DFT results

Sc2Te2Se (space group Cc), [010], [001] shear strain component = +1.5% / HSE06 hybrid DFT / computed direct band gap 1.342 eV / strain-induced change in total energy 0.719 meV/atom / stress in shear 0.544 GPa
ordered NaSn0.5Ge0.5I3 (space group R3) / DFT-LDA (remark: doubtful) / electron effective mass 0.36 m0
BeGa2Te3Se (space group P1) / PBEsol+D3 / electron effective mass 0.23 m0
BeMg3STe3 (space group R3m) / PET-OMat-S (machine-learned potential) / lowest zone-center optical phonon frequency (negative if imaginary) 58.31 1/cm
stannite Cu2HgSnTe4, +2.25% equibiaxial strain in (001) / r²SCAN0 / computed direct band gap 1.133 eV / strain-induced change in total energy 6.137 meV/atom / mean in-plane stress σ∥ (positive = tensile) 1.372 GPa
KGeSb (space group P3m1) / r2SCAN meta-GGA / directional harmonic mean hole mass ⟨1/mh*⟩⁻¹ 0.249 m0
TaVW2 (space group Imm2), with the lattice vectors of TaNbW2 / MS2 / DOS near EF (about ±0.2 eV) 0.861 states/eV per atom / mean Fermi speed 4.502 10⁵ m/s
Mg6Ag2Pd (space group P-3m1) / r2SCAN meta-GGA / ab-plane electron-phonon resistivity at room temperature 5.026 uOhm cm / phonon-limited resistivity along the c axis at room temperature 6.080 uOhm cm / electron-phonon coupling strength λ 0.247 / electron mean free path at room temperature 20.79 nm